DFT results

PET-MAD-S 1.6+D3(BJ) (machine-learned potential) predicts that a sheet of ZnPS₃ (space group C2/m) (layer count 2) has a cleaving energy of 0.33 J/m^2.